Crystal, Symmetry, System, Method, Energy of formation [eV/atom]
LaScAl4, Pmma, 2 + 2 superlattice, SevenNet-0 (machine-learned potential), -0.49